Relaxed structures from a DFT study of these cases:
- an O vacancy with added H and F near the interface of amorphous SiO2 on amorphous InGaZnO4
- an O vacancy near the interface of amorphous SiO2 on amorphous InGaZnO4

They can include metastable forms and reference structures, such as a clean host or a free molecule. Learned potentials proposed many of the starting structures, and made any amorphous part.

A periodic cell (FGa20HIn20O149Si35Zn20, charge +2), relaxed in r2SCAN:
246
Lattice="11 0 0 0 11 0 0 0 26.3236" pbc="T T T"
Si 9.306 9.979 0.116
O 7.594 9.832 0.202
O 9.704 0.46 0.428
O 6.871 1.89 0.36
O 4.783 3.634 0.517
O 1.61 7.499 0.531
Zn 0.524 5.787 0.581
Zn 8.958 2.106 0.72
Ga 6.379 0.186 0.776
O 2.235 2.612 0.763
O 2.218 10.524 0.816
In 5.293 5.637 0.86
O 9.578 6.084 0.854
F 6.764 7.237 1.053
O 10.053 8.986 1.177
Ga 0.934 8.711 1.977
In 8.868 7.486 2.074
In 1.913 1.055 2.215
O 8.974 3.311 2.193
Zn 2.812 3.959 2.181
O 0.974 4.792 2.248
O 6.059 10.783 2.497
O 4.265 5.381 2.64
Zn 4.602 9.428 2.834
Ga 10.622 3.641 2.918
O 2.666 8.477 2.874
O 5.966 2.839 3.145
O 10.871 7.467 3.137
O 0.732 10.271 3.124
O 0.345 1.998 3.226
O 3.5 10.965 3.358
Zn 7.833 2.514 3.534
O 3.062 2.56 3.511
O 8.134 8.55 3.653
Ga 5.546 4.506 3.792
Zn 3.616 6.994 3.76
O 7.01 5.624 3.883
Zn 7.387 10.296 3.923
In 5.031 1.225 4.055
Zn 0.69 5.918 4.094
O 5.119 8.166 4.234
Ga 2.209 9.908 4.21
O 8.535 0.834 4.26
O 10.296 4.517 4.553
In 10.629 0.641 4.671
O 2.406 6.108 4.925
Zn 6.794 7.39 4.9
In 9.9 8.232 4.896
Ga 2.568 2.225 5.268
O 6.077 10.825 5.267
O 1.747 0.575 5.401
O 4.762 4.597 5.447
O 7.267 3.127 5.548
In 8.325 4.948 5.47
O 2.685 9.013 5.712
O 8.537 6.978 5.842
O 10.679 9.856 5.778
O 4.284 1.924 5.948
Zn 4.977 9.284 6.016
O 0.184 6.98 6.09
O 10.124 1.864 6.335
O 1.855 3.593 6.309
Ga 3.163 5.005 6.312
In 7.962 1.276 6.425
Zn 10.86 3.662 6.421
Ga 1.881 7.557 6.541
Ga 5.603 3.493 6.752
O 6.191 7.932 6.949
O 9.447 4.792 7.306
O 8.213 10.432 7.319
In 1.996 10.492 7.291
O 3.024 6.426 7.442
O 6.144 1.813 7.631
O 6.627 4.903 7.602
Ga 10.042 6.607 7.563
O 4.217 10.145 7.616
Ga 4.508 0.957 7.722
Zn 10.067 9.818 7.667
O 4.006 3.934 7.908
Ga 7.516 8.822 7.879
O 2.73 1.304 8.151
O 1.519 8.613 8.157
O 9.223 8.111 8.263
Zn 10.361 1.658 8.413
Zn 5.66 6.605 8.383
O 0.321 0.001 8.494
O 8.491 2.227 8.463
Ga 2.387 3.062 8.469
Ga 7.943 4.034 8.638
O 0.54 3.26 8.751
O 0.393 6.125 8.787
In 2.284 6.984 9.417
Ga 6.783 1.491 9.454
O 4.343 7.641 9.492
O 6.857 9.148 9.579
O 5 0.733 9.704
Ga 10.767 4.668 9.702
In 4.763 9.615 9.799
O 6.607 3.325 9.927
Zn 4.821 4.119 9.885
O 8.935 4.94 9.924
Zn 0.902 9.681 10.038
O 3.112 3.045 10.248
O 6.268 6.114 10.406
O 3.469 5.565 10.581
O 2.821 10.137 10.737
O 7.65 0.716 10.864
In 8.344 9.652 10.948
O 10.284 10.376 10.865
In 3.109 1.143 11.009
O 1.362 8.021 11.082
Ga 7.91 5.866 11.228
O 0.523 4.993 11.347
Ga 4.767 6.74 11.323
O 9.749 2.554 11.415
Zn 2.347 4.278 11.541
O 8.939 7.328 11.664
Ga 10.55 0.933 11.856
In 7.723 2.656 11.861
O 1.247 1.643 11.976
O 4.763 8.531 12.008
O 5.676 2.522 12.336
In 0.122 6.933 12.365
Zn 10.548 3.865 12.633
O 7.584 4.658 12.582
In 2.682 8.948 12.727
O 7.572 9.499 12.869
O 3.573 1.12 13.072
O 4.553 5.743 13.066
O 9.898 0.084 13.428
O 2.172 6.884 13.378
Si 5.083 1.549 13.531
O 2.443 4.182 13.464
Ga 5.743 9.212 13.519
O 5.909 0.15 13.645
Zn 8.498 7.906 13.569
O 10.212 5.53 13.654
O 10.393 8.421 13.702
O 1.353 10.198 13.724
Zn 7.886 0.207 13.835
In 5.931 4.236 13.896
Si 3.099 5.643 13.888
In 1.878 2.054 14.013
O 8.191 2.124 14.027
Si 10.828 9.918 14.142
O 10.83 2.711 14.15
O 6.597 7.739 14.367
O 4.049 9.212 14.473
O 5.075 2.546 14.776
Si 9.441 2.583 14.988
Si 9.731 5.487 15.198
O 8.622 6.682 15.403
O 9.062 4.061 15.545
O 6.34 5.297 15.542
O 3.405 5.659 15.474
Si 6.965 6.739 15.605
O 10.407 10.071 15.717
O 2.039 2.026 15.998
Si 4.018 9.682 16.043
O 9.7 1.589 16.233
O 0.003 5.724 16.15
O 5.37 10.551 16.229
O 7.899 10.772 16.36
O 2.719 10.525 16.466
Si 9.501 0.038 16.635
O 4.384 3.73 17.035
Si 3.568 5.099 16.989
O 6.604 7.425 17.019
Si 2.44 0.992 17.138
O 4.158 8.444 17.058
Si 6.512 0.165 17.161
O 6.306 1.76 17.318
O 2.071 4.9 17.601
Si 0.58 5.521 17.63
Si 5.205 7.493 17.834
Si 4.962 2.501 17.874
O 3.783 1.398 17.977
O 4.41 6.101 17.953
O 9.861 10.802 18.184
O 1.263 0.879 18.252
O 0.643 7.008 18.281
O 10.58 4.591 18.521
O 6.507 10.505 18.642
Si 10.896 0.698 19.062
O 10.109 2.091 19.338
O 5.68 8.068 19.287
O 5.392 3.057 19.351
O 2.672 8.207 19.575
Si 1.28 7.383 19.697
Si 10.346 3.613 19.779
Si 5.916 9.59 19.82
O 3.097 3.752 20.423
O 4.442 10.028 20.362
O 1.612 6.021 20.493
O 0.262 8.316 20.549
O 0.2 10.973 20.475
Si 4.693 3.777 20.59
O 9.114 4.138 20.745
O 0.62 3.606 20.757
O 5.06 5.353 20.757
Si 3.391 8.908 20.851
Si 1.861 4.547 21.065
O 6.867 9.693 21.126
Si 0.643 9.69 21.331
O 4.094 7.723 21.747
O 2.228 9.655 21.694
O 5.083 3.029 21.971
Si 5.006 6.414 21.955
O 6.568 6.829 22.145
Si 8.884 3.891 22.317
O 7.647 2.914 22.582
Si 6.821 10.294 22.634
O 6.115 0.744 22.711
O 2.065 4.756 22.661
O 10.878 9.707 22.748
Si 6.172 2.332 22.912
O 8.918 7.932 22.944
O 10.234 3.398 23.044
Si 7.828 6.8 23.082
O 8.379 10.527 23.059
O 8.526 5.316 23.164
O 4.507 5.638 23.337
Si 9.473 9.409 23.418
O 6.133 9.252 23.651
Si 3.037 5.12 23.873
O 5.807 2.705 24.451
Si 10.713 3.367 24.591
O 2.478 6.405 24.719
O 7.252 6.848 24.701
O 0.917 2.333 24.803
O 3.086 3.793 24.817
H 6.671 6.066 24.832
O 9.673 9.325 25.009
O 2.949 9.131 25.11
O 3.16 1.017 25.165
O 0.02 4.879 25.177
O 9.312 3.052 25.394
Si 2.399 2.452 25.474
In 6.021 8.635 25.547
In 8.852 5.1 25.602
Si 2.806 7.623 25.729
Si 3.241 10.556 25.903
Si 6.047 3.135 25.975
O 6.867 4.606 26.004
O 4.397 7.322 26.238
O 4.872 10.349 26.306

A periodic cell (FGa20HIn20O149Si35Zn20, charge +1, net moment 1 μB), relaxed in r2SCAN:
246
Lattice="11 0 0 0 11 0 0 0 26.3236" pbc="T T T"
Si 9.265 9.976 0.145
O 7.565 9.837 0.179
O 6.789 1.842 0.371
Zn 8.836 2.061 0.512
O 4.668 3.618 0.528
O 1.551 7.457 0.532
O 9.645 0.429 0.637
Zn 0.439 5.744 0.608
Ga 6.294 0.119 0.741
O 2.163 2.544 0.737
In 5.287 5.674 0.819
O 2.138 10.45 0.807
O 9.448 5.783 1.076
O 10.003 8.888 1.126
F 6.737 7.304 1.152
H 8.777 4.228 1.863
Ga 0.932 8.686 1.943
Zn 2.954 3.884 2.043
In 8.828 7.424 2.094
In 1.896 1.001 2.196
O 9.027 3.323 2.172
O 1.062 4.767 2.238
O 6.045 10.762 2.491
O 4.296 5.376 2.64
Zn 4.604 9.374 2.776
O 2.674 8.441 2.861
Ga 10.78 3.623 2.952
O 5.987 2.847 3.132
O 10.885 7.441 3.121
O 0.717 10.219 3.138
O 0.299 1.928 3.181
O 3.501 10.926 3.331
O 3.055 2.525 3.468
Zn 7.806 2.47 3.593
Zn 3.657 6.968 3.732
O 8.159 8.544 3.696
Ga 5.577 4.53 3.772
O 7.074 5.613 3.893
Zn 7.398 10.287 3.884
In 5.029 1.201 4.014
Zn 0.747 5.93 4.07
O 8.563 0.827 4.232
Ga 2.226 9.857 4.181
O 5.139 8.174 4.253
O 10.342 4.497 4.542
In 10.643 0.606 4.685
O 2.44 6.13 4.946
Zn 6.831 7.395 4.908
In 9.94 8.222 4.881
Ga 2.588 2.219 5.24
O 6.136 10.863 5.272
O 1.755 0.576 5.383
O 4.791 4.589 5.437
In 8.358 4.941 5.487
O 7.298 3.112 5.552
O 2.692 9.017 5.714
O 10.685 9.842 5.816
O 4.3 1.911 5.923
O 8.59 6.967 5.889
Zn 5.015 9.294 5.995
O 0.216 6.975 6.092
O 10.121 1.849 6.332
O 1.881 3.584 6.296
Ga 3.192 4.999 6.306
In 7.946 1.23 6.411
Zn 10.884 3.64 6.427
Ga 1.918 7.541 6.535
Ga 5.626 3.484 6.738
O 6.214 7.925 6.951
O 9.474 4.772 7.32
In 1.998 10.487 7.265
O 8.22 10.436 7.388
O 3.059 6.412 7.455
Ga 10.042 6.614 7.541
O 6.151 1.811 7.628
O 6.642 4.893 7.603
O 4.243 10.139 7.601
Ga 4.518 0.953 7.699
Zn 10.077 9.804 7.694
O 4.026 3.917 7.902
Ga 7.532 8.804 7.897
O 2.745 1.291 8.145
O 1.552 8.61 8.161
O 9.236 8.102 8.306
Zn 10.363 1.645 8.399
Zn 5.653 6.6 8.37
O 8.496 2.213 8.468
Ga 2.401 3.051 8.454
O 0.341 10.998 8.5
Ga 7.958 4.022 8.636
O 0.553 3.253 8.74
O 0.399 6.131 8.779
Ga 6.801 1.479 9.447
In 2.291 6.978 9.416
O 4.351 7.64 9.504
O 6.857 9.128 9.595
O 5.013 0.73 9.702
Ga 10.777 4.67 9.682
In 4.768 9.617 9.782
O 6.618 3.315 9.928
Zn 4.832 4.117 9.87
O 8.944 4.925 9.932
Zn 0.925 9.679 10.026
O 3.119 3.044 10.242
O 6.274 6.107 10.409
O 3.481 5.563 10.584
O 2.836 10.138 10.75
O 7.658 0.711 10.873
In 8.356 9.643 10.937
O 10.299 10.364 10.866
In 3.131 1.143 11.002
O 1.374 8.023 11.085
Ga 7.919 5.865 11.221
O 0.532 4.991 11.335
Ga 4.776 6.745 11.321
O 9.757 2.547 11.413
Zn 2.356 4.279 11.537
O 8.947 7.327 11.664
Ga 10.561 0.928 11.844
In 7.729 2.667 11.845
O 1.26 1.635 11.97
O 4.766 8.527 12.027
O 5.685 2.532 12.342
In 0.13 6.935 12.355
Zn 10.553 3.866 12.618
O 7.595 4.664 12.584
In 2.689 8.954 12.735
O 7.578 9.498 12.861
O 3.586 1.131 13.073
O 4.564 5.748 13.073
O 9.911 0.089 13.423
O 2.18 6.89 13.382
Si 5.096 1.558 13.537
O 2.453 4.191 13.463
Ga 5.749 9.219 13.525
O 5.92 0.157 13.641
O 10.218 5.532 13.643
Zn 8.503 7.908 13.565
O 10.398 8.422 13.697
O 1.358 10.196 13.747
Zn 7.898 0.221 13.785
In 5.945 4.245 13.901
Si 3.11 5.65 13.891
In 1.885 2.062 14
O 8.201 2.131 14.02
O 10.841 2.719 14.143
Si 10.827 9.918 14.146
O 6.607 7.755 14.383
O 4.059 9.235 14.494
O 5.096 2.553 14.784
Si 9.452 2.587 14.98
Si 9.744 5.492 15.189
O 8.634 6.685 15.399
O 9.078 4.066 15.54
O 6.349 5.309 15.548
O 3.414 5.678 15.479
Si 6.978 6.75 15.615
O 10.374 10.064 15.714
O 2.084 2.058 15.979
O 0.022 5.74 16.129
Si 4.031 9.719 16.061
O 9.714 1.59 16.221
O 5.362 10.62 16.236
O 7.887 10.804 16.406
O 2.723 10.551 16.489
Si 9.493 0.046 16.643
Si 3.577 5.139 17.003
O 6.63 7.437 17.032
Si 2.449 1.032 17.137
O 4.378 3.762 17.053
O 4.198 8.491 17.084
Si 6.499 0.211 17.193
O 6.302 1.807 17.366
O 2.078 4.971 17.617
Si 0.574 5.561 17.623
Si 4.952 2.546 17.916
Si 5.236 7.525 17.856
O 3.776 1.437 18.002
O 4.432 6.136 17.96
O 1.246 0.955 18.219
O 9.88 10.817 18.186
O 0.589 7.049 18.273
O 10.58 4.612 18.491
O 6.464 10.54 18.665
Si 10.891 0.757 19.046
O 10.063 2.131 19.296
O 5.71 8.094 19.309
O 5.361 3.114 19.391
O 2.622 8.173 19.595
Si 1.181 7.435 19.709
Si 10.338 3.642 19.758
Si 5.887 9.623 19.852
O 3.115 4.016 20.405
O 4.387 10.011 20.351
O 0.239 0.081 20.467
O 0.186 8.44 20.495
Si 4.7 3.885 20.626
O 1.385 6.083 20.564
O 0.644 3.578 20.696
O 9.124 4.207 20.711
O 5.234 5.408 20.822
Si 3.348 8.888 20.862
Si 1.79 4.618 21.075
O 6.814 9.78 21.162
Si 0.615 9.774 21.32
O 2.192 9.657 21.694
O 4.044 7.707 21.755
O 4.973 3.078 22.004
Si 5.012 6.446 22.036
Si 8.835 4.018 22.285
O 6.494 6.98 22.372
O 7.561 3.073 22.52
O 6.094 0.859 22.714
O 1.957 4.753 22.677
O 10.844 9.838 22.724
Si 6.777 10.396 22.671
Si 6.124 2.444 22.927
O 8.904 8.066 22.878
O 10.164 3.475 23.025
O 8.525 5.44 23.104
O 8.339 10.639 23.077
Si 7.828 6.933 23.225
O 4.414 5.604 23.325
Si 9.444 9.518 23.406
O 6.059 9.408 23.706
Si 2.965 5.08 23.876
O 5.814 2.818 24.48
Si 10.605 3.481 24.584
O 2.418 6.347 24.748
O 0.772 2.401 24.83
O 3.01 3.723 24.779
O 7.501 6.984 24.84
O 9.696 9.487 24.994
O 3.004 0.951 25.126
O 2.84 9.088 25.082
O 10.899 4.993 25.163
Si 2.286 2.407 25.442
O 9.192 3.183 25.37
In 8.682 5.303 25.538
In 6.083 8.522 25.508
Si 2.753 7.587 25.727
Si 3.162 10.498 25.88
Si 5.984 3.141 26.046
O 4.344 7.333 26.226
O 6.888 4.515 26.286
O 4.782 10.308 26.301

A periodic cell (FGa20HIn20O149Si35Zn20, charge +1, net moment 1 μB), relaxed in r2SCAN:
246
Lattice="11 0 0 0 11 0 0 0 26.3236" pbc="T T T"
Si 9.236 9.961 0.146
O 7.54 9.81 0.178
O 6.795 1.832 0.382
O 4.661 3.58 0.538
O 1.524 7.434 0.535
O 9.605 0.41 0.648
Zn 0.524 5.663 0.585
Ga 6.294 0.114 0.739
Zn 8.876 2.108 0.662
O 2.149 2.539 0.745
In 5.26 5.643 0.809
O 2.149 10.453 0.811
O 9.35 5.718 1.106
O 9.948 8.833 1.112
F 6.734 7.27 1.16
H 9.095 4.857 1.596
Ga 0.896 8.637 1.974
Zn 2.942 3.869 2.068
In 8.749 7.446 2.139
In 1.905 0.983 2.204
O 9.05 3.365 2.176
O 1.027 4.738 2.24
O 6.034 10.756 2.489
O 4.291 5.359 2.643
Zn 4.603 9.369 2.799
O 2.637 8.413 2.873
Ga 10.722 3.574 2.959
O 6.004 2.848 3.145
O 10.823 7.397 3.119
O 0.69 10.186 3.137
O 0.371 1.925 3.256
O 3.492 10.906 3.345
O 3.087 2.505 3.471
Zn 7.863 2.521 3.512
Zn 3.644 6.951 3.735
Ga 5.591 4.528 3.777
O 8.133 8.567 3.754
O 7.072 5.641 3.901
Zn 7.388 10.319 3.896
In 5.026 1.213 4.01
Zn 0.725 5.897 4.083
O 8.552 0.851 4.24
Ga 2.206 9.841 4.186
O 5.12 8.159 4.257
O 10.35 4.476 4.568
In 10.628 0.595 4.698
O 2.424 6.108 4.941
In 9.929 8.214 4.901
Zn 6.81 7.39 4.953
Ga 2.573 2.2 5.233
O 6.109 10.864 5.272
O 1.75 0.553 5.389
O 4.791 4.596 5.438
In 8.374 4.93 5.471
O 7.285 3.129 5.56
O 2.685 9.001 5.718
O 10.688 9.832 5.825
O 4.286 1.907 5.924
O 8.591 6.951 5.91
Zn 4.994 9.295 5.991
O 0.208 6.965 6.097
O 10.116 1.839 6.347
O 1.876 3.568 6.294
Ga 3.184 4.986 6.303
In 7.937 1.249 6.402
Zn 10.88 3.629 6.445
Ga 1.907 7.532 6.542
Ga 5.628 3.493 6.739
O 6.205 7.928 6.949
O 9.46 4.763 7.33
In 1.992 10.479 7.272
O 8.211 10.441 7.368
O 3.041 6.397 7.455
Ga 10.022 6.61 7.544
O 6.143 1.813 7.628
O 6.624 4.901 7.626
O 4.235 10.138 7.601
Ga 4.51 0.955 7.688
Zn 10.065 9.811 7.7
O 4.018 3.911 7.9
Ga 7.523 8.815 7.892
O 2.737 1.282 8.155
O 1.548 8.604 8.167
O 9.225 8.109 8.308
Zn 10.351 1.64 8.409
Zn 5.656 6.596 8.379
O 8.486 2.212 8.473
Ga 2.394 3.044 8.451
O 0.334 10.995 8.507
Ga 7.952 4.023 8.637
O 0.546 3.253 8.735
O 0.383 6.135 8.784
Ga 6.792 1.477 9.446
In 2.285 6.97 9.417
O 4.347 7.634 9.499
O 6.848 9.13 9.59
O 5.006 0.726 9.7
Ga 10.77 4.668 9.681
In 4.757 9.613 9.775
O 6.61 3.312 9.933
Zn 4.825 4.111 9.864
O 8.937 4.917 9.941
Zn 0.917 9.67 10.027
O 3.111 3.041 10.24
O 6.272 6.11 10.418
O 3.477 5.558 10.585
O 2.829 10.13 10.748
O 7.651 0.706 10.871
In 8.347 9.637 10.935
O 10.291 10.353 10.868
In 3.125 1.137 10.995
O 1.371 8.015 11.088
Ga 7.914 5.859 11.229
O 0.527 4.984 11.335
Ga 4.771 6.739 11.324
O 9.753 2.537 11.414
Zn 2.352 4.273 11.536
O 8.944 7.32 11.668
Ga 10.556 0.917 11.844
In 7.724 2.662 11.843
O 1.255 1.624 11.968
O 4.757 8.52 12.027
O 5.683 2.524 12.346
In 0.124 6.927 12.356
Zn 10.552 3.856 12.617
O 7.591 4.655 12.59
In 2.683 8.947 12.733
O 7.57 9.49 12.859
O 3.582 1.121 13.067
O 4.558 5.739 13.075
O 9.905 0.079 13.424
O 2.173 6.881 13.384
Si 5.089 1.548 13.537
O 2.446 4.181 13.463
Ga 5.742 9.21 13.524
O 5.914 0.147 13.643
O 10.217 5.521 13.645
Zn 8.498 7.903 13.566
O 10.395 8.412 13.701
O 1.353 10.189 13.748
Zn 7.891 0.214 13.781
In 5.937 4.233 13.9
Si 3.102 5.641 13.891
In 1.881 2.049 13.997
O 8.196 2.122 14.021
O 10.837 2.708 14.143
Si 10.823 9.909 14.148
O 6.602 7.746 14.382
O 4.052 9.224 14.494
O 5.085 2.542 14.785
Si 9.447 2.577 14.98
Si 9.738 5.482 15.189
O 8.627 6.674 15.397
O 9.074 4.056 15.542
O 6.341 5.299 15.546
O 3.405 5.666 15.48
Si 6.971 6.739 15.612
O 10.371 10.056 15.716
O 2.078 2.044 15.978
O 0.012 5.733 16.135
Si 4.024 9.707 16.06
O 9.709 1.582 16.223
O 5.355 10.609 16.236
O 7.882 10.794 16.404
O 2.716 10.538 16.491
Si 9.487 0.038 16.643
Si 3.569 5.126 17.003
O 6.623 7.425 17.03
Si 2.443 1.02 17.136
O 4.371 3.749 17.055
O 4.191 8.478 17.083
Si 6.494 0.2 17.19
O 6.295 1.795 17.369
O 2.07 4.957 17.62
Si 0.568 5.551 17.627
Si 4.945 2.533 17.917
Si 5.228 7.511 17.853
O 3.768 1.425 18.003
O 4.424 6.123 17.96
O 1.24 0.943 18.219
O 9.872 10.807 18.187
O 0.587 7.038 18.279
O 10.574 4.603 18.5
O 6.462 10.524 18.661
Si 10.886 0.745 19.046
O 10.06 2.119 19.299
O 5.703 8.077 19.306
O 5.351 3.102 19.394
O 2.622 8.16 19.6
Si 1.18 7.424 19.713
Si 10.332 3.629 19.761
Si 5.887 9.606 19.846
O 3.105 4.002 20.41
O 4.39 9.999 20.351
O 0.234 0.07 20.468
O 0.186 8.43 20.501
Si 4.69 3.871 20.629
O 1.381 6.073 20.571
O 0.632 3.57 20.709
O 9.113 4.186 20.715
O 5.223 5.395 20.831
Si 3.349 8.88 20.863
Si 1.783 4.607 21.081
O 6.82 9.755 21.152
Si 0.616 9.767 21.323
O 2.194 9.652 21.693
O 4.044 7.7 21.761
O 4.963 3.065 22.008
Si 5.007 6.436 22.041
Si 8.825 4 22.287
O 6.492 6.963 22.377
O 7.546 3.07 22.541
O 6.091 0.839 22.687
O 1.952 4.742 22.683
O 10.851 9.83 22.73
Si 6.783 10.38 22.657
Si 6.109 2.42 22.929
O 8.907 8.063 22.871
O 10.151 3.466 23.041
O 8.524 5.433 23.102
O 8.344 10.635 23.056
Si 7.83 6.936 23.224
O 4.406 5.603 23.336
Si 9.445 9.516 23.404
O 6.076 9.389 23.697
Si 2.958 5.074 23.882
O 5.786 2.763 24.484
Si 10.584 3.437 24.602
O 0.775 2.387 24.832
O 3.001 3.724 24.793
O 2.395 6.335 24.757
O 7.518 6.977 24.844
O 9.683 9.488 24.993
O 3.007 0.948 25.125
O 2.824 9.08 25.09
O 10.856 4.962 25.198
O 9.179 3.122 25.383
Si 2.287 2.399 25.452
In 8.633 5.231 25.466
In 6.065 8.511 25.504
Si 2.735 7.58 25.734
Si 3.163 10.494 25.881
Si 5.973 3.105 26.047
O 6.848 4.506 26.233
O 4.324 7.322 26.232
O 4.784 10.301 26.284

A periodic cell (FGa20HIn20O149Si35Zn20), relaxed in r2SCAN:
246
Lattice="11 0 0 0 11 0 0 0 26.3236" pbc="T T T"
Si 8.915 9.859 0.169
O 6.716 1.954 0.37
Zn 8.811 1.92 0.53
O 1.586 7.451 0.53
O 4.705 3.78 0.563
Ga 6.174 0.23 0.685
O 2.274 2.466 0.756
O 2.07 10.366 0.825
O 9.329 0.207 0.944
In 5.563 5.798 0.907
Zn 0.241 5.925 0.862
O 9.126 8.527 1.02
O 9.294 5.67 1.287
F 5.905 8.52 1.383
H 8.985 4.272 1.822
Zn 3.105 3.882 1.97
In 7.854 7.176 1.959
Ga 1.327 8.659 1.988
In 2.011 0.969 2.225
O 9.121 3.305 2.182
O 1.118 4.717 2.234
O 6.16 10.963 2.484
O 4.32 5.383 2.696
Zn 4.821 9.369 2.791
Ga 10.851 3.567 2.948
O 2.948 8.449 2.905
O 0.223 7.43 2.978
O 0.405 1.882 3.198
O 6.056 2.89 3.161
O 0.872 10.162 3.156
O 3.63 10.924 3.34
O 3.131 2.519 3.469
Zn 7.876 2.465 3.502
O 8.103 8.445 3.682
Ga 5.609 4.556 3.778
Zn 3.828 6.956 3.812
Zn 7.54 10.274 3.755
In 5.145 1.218 4.021
O 7.102 5.637 3.989
Zn 0.927 5.882 3.981
O 8.629 0.847 4.189
Ga 2.384 9.865 4.216
O 5.24 8.204 4.391
O 10.457 4.467 4.547
In 10.695 0.559 4.646
In 10.017 8.104 4.56
O 2.547 6.116 4.983
Zn 6.932 7.411 5.056
Ga 2.649 2.177 5.222
O 6.312 10.875 5.263
O 1.8 0.531 5.406
In 8.475 4.891 5.437
O 4.849 4.535 5.463
O 7.37 3.101 5.576
O 10.433 9.777 5.645
O 8.75 6.916 5.846
O 2.734 9.007 5.753
O 4.337 1.832 5.931
O 0.29 7.017 6.005
Zn 5.169 9.341 6.027
In 7.974 1.162 6.337
O 10.166 1.808 6.309
O 1.951 3.531 6.318
Ga 3.264 4.958 6.333
Zn 10.941 3.599 6.412
Ga 1.986 7.493 6.508
Ga 5.736 3.488 6.748
O 6.334 7.93 7.024
O 9.536 4.75 7.313
In 2.108 10.459 7.295
Ga 10.082 6.642 7.412
O 3.114 6.379 7.476
Zn 10.105 9.784 7.548
O 6.217 1.813 7.619
O 6.685 4.905 7.643
O 4.34 10.141 7.606
O 8.223 10.532 7.604
Ga 4.584 0.965 7.724
O 4.088 3.874 7.915
Ga 7.613 8.833 7.986
O 2.805 1.257 8.222
O 1.616 8.591 8.162
O 9.314 8.108 8.282
Zn 10.402 1.61 8.353
Ga 2.44 3.034 8.441
Zn 5.718 6.602 8.409
O 0.369 10.951 8.416
O 8.563 2.222 8.482
Ga 8.023 4.021 8.623
O 0.594 3.235 8.74
O 0.434 6.138 8.703
Ga 6.922 1.449 9.407
In 2.317 6.965 9.405
O 4.386 7.64 9.514
Ga 10.804 4.696 9.619
O 5.1 0.713 9.704
O 6.901 9.048 9.682
In 4.823 9.611 9.805
O 6.674 3.287 9.926
Zn 4.884 4.091 9.868
O 8.975 4.941 9.93
Zn 0.927 9.645 9.959
O 3.155 3.047 10.244
O 6.276 6.07 10.433
O 3.49 5.562 10.585
O 2.859 10.13 10.73
O 10.339 10.369 10.835
O 7.705 0.696 10.897
In 3.144 1.136 10.96
In 8.408 9.637 10.971
O 1.38 8.023 11.073
Ga 7.937 5.855 11.219
O 0.534 5.003 11.3
Ga 4.778 6.738 11.326
O 9.764 2.556 11.417
Zn 2.356 4.276 11.515
O 8.959 7.318 11.679
Ga 10.57 0.935 11.812
In 7.733 2.674 11.827
O 1.27 1.635 11.943
O 4.763 8.519 12.035
O 5.69 2.541 12.341
In 0.134 6.933 12.343
Zn 10.569 3.876 12.6
O 7.611 4.665 12.595
In 2.676 8.966 12.712
O 7.582 9.479 12.882
O 3.584 1.127 13.043
O 4.552 5.738 13.084
O 9.907 0.086 13.384
O 2.431 4.188 13.447
O 2.173 6.892 13.369
Si 5.088 1.554 13.521
Ga 5.735 9.217 13.53
O 5.912 0.151 13.614
Zn 8.5 7.891 13.582
Zn 7.891 0.225 13.736
O 10.252 5.53 13.659
O 10.401 8.423 13.688
O 1.35 10.207 13.752
In 5.939 4.231 13.888
Si 3.088 5.644 13.884
In 1.879 2.045 13.975
O 8.188 2.122 14.005
O 10.833 2.713 14.13
Si 10.813 9.925 14.133
O 6.567 7.747 14.387
O 4.03 9.248 14.485
O 5.079 2.54 14.774
Si 9.44 2.579 14.96
Si 9.724 5.484 15.188
O 8.599 6.673 15.367
O 9.052 4.057 15.515
O 6.322 5.291 15.543
O 3.351 5.672 15.48
Si 6.941 6.735 15.607
O 10.324 10.071 15.693
O 2.062 2.041 15.956
Si 3.997 9.725 16.053
O 9.688 1.591 16.21
O 10.949 5.736 16.191
O 5.321 10.638 16.215
O 7.847 10.812 16.431
O 2.685 10.542 16.505
Si 9.455 0.051 16.641
O 4.312 3.756 17.038
Si 3.508 5.133 17.004
O 6.596 7.408 17.031
Si 2.409 1.032 17.135
O 4.175 8.488 17.065
Si 6.448 0.218 17.195
O 6.253 1.815 17.374
O 2.013 4.965 17.632
Si 0.504 5.544 17.683
Si 5.195 7.51 17.847
Si 4.901 2.555 17.916
O 4.375 6.131 17.948
O 3.731 1.439 18.006
O 1.195 0.987 18.208
O 9.857 10.816 18.179
O 0.52 7.03 18.335
O 10.518 4.595 18.564
O 6.374 10.531 18.654
Si 10.854 0.758 19.056
O 10.003 2.113 19.333
O 5.662 8.075 19.297
O 5.308 3.149 19.378
O 2.553 8.14 19.65
Si 10.268 3.618 19.834
Si 1.106 7.417 19.776
Si 5.834 9.6 19.85
O 3.062 4.072 20.365
O 4.337 9.971 20.378
O 0.228 0.064 20.458
Si 4.644 3.916 20.618
O 1.279 6.062 20.634
O 0.116 8.433 20.552
O 0.597 3.535 20.737
O 9.063 4.164 20.809
O 5.211 5.422 20.84
Si 3.292 8.863 20.91
Si 1.735 4.594 21.1
O 6.806 9.749 21.121
Si 0.554 9.775 21.363
O 2.133 9.638 21.736
O 3.99 7.679 21.79
O 4.88 3.086 21.982
Si 4.981 6.435 22.079
Si 8.746 4.052 22.397
O 6.448 6.989 22.436
O 6.06 0.875 22.532
Si 6.694 10.393 22.623
O 7.438 3.152 22.655
O 1.934 4.661 22.692
O 10.758 9.896 22.745
Si 6.007 2.423 22.923
O 8.861 8.1 22.973
O 10.071 3.513 23.147
O 8.228 10.627 23.12
O 8.478 5.497 23.175
O 4.368 5.566 23.334
Si 7.77 6.979 23.327
Si 9.381 9.566 23.49
O 5.84 9.446 23.586
Si 2.923 5.047 23.891
O 5.55 2.59 24.472
Si 10.518 3.554 24.712
O 2.304 6.333 24.672
O 2.975 3.704 24.814
O 0.694 2.488 24.946
O 7.423 7.099 24.926
O 2.787 9.057 25.05
O 2.77 0.893 25.054
O 9.685 9.635 25.067
O 10.771 5.082 25.28
In 5.846 8.637 25.432
Si 2.228 2.394 25.455
O 9.169 3.17 25.529
In 8.629 5.363 25.657
Si 2.736 7.53 25.662
O 6.772 4.533 25.79
Si 3.037 10.481 25.84
Si 5.892 3.184 25.945
O 4.313 7.238 26.07
O 7.299 10.078 26.096
O 4.633 10.456 26.254
